BaSr3S4 (space group Pm-3m) / HSE06 hybrid DFT (remark: doubtful: it includes the strain energy of another functional's geometry) / ΔH_mix relative to BaS (Fm-3m) and SrS (Fm-3m) 25.19 meV/atom